We ran HSE06+D3 on C₂H₃AgClN (space group P2₁/m) (at 1.5 GPa) and found that its calculated smallest direct gap is 4.455 eV. We ran HSEsol on Hf2Te3SCl4 (space group Cm) and found that its calculated smallest direct gap is 1.571 eV. When SnGeSi4N8 (space group Pm) (-1% uniaxial strain along [100]) is calculated with GFN1-xTB (tight binding), the calculated smallest direct gap is 1.981 eV. We ran GW (G₀W₀@HSE06) on CO (space group Pnma) (at 0.5 GPa) and found that its calculated smallest direct gap is 11.56 eV.